DFT results

formula	space group	case	theory	EA [eV]
monoclinic CaBiO2Cl	No. 11	(110)-oriented surface, 10.2 Å film	r²SCAN	2.93